The ligand transfer F* + AlCl(CH3)2 → Cl* + AlF(CH3)2, which hands Cl to a top Si atom (originally bonded to 3 O and 1 F) on F-covered α-cristobalite SiO$_2$(101), 4.9 F per nm² (1.63 nm² cell) was studied in r²SCAN+rVV10 (remark: the saddle covers only part of the step), where its Bader charge of the reacting Si atom at the transition state equals 3.32 e, its Bader charge of the reacting F atom at the transition state equals -0.92 e, its Bader charge of the reacting Al atom at the transition state equals 2.42 e and its Bader charge of the reacting Cl atom at the transition state equals -0.78 e.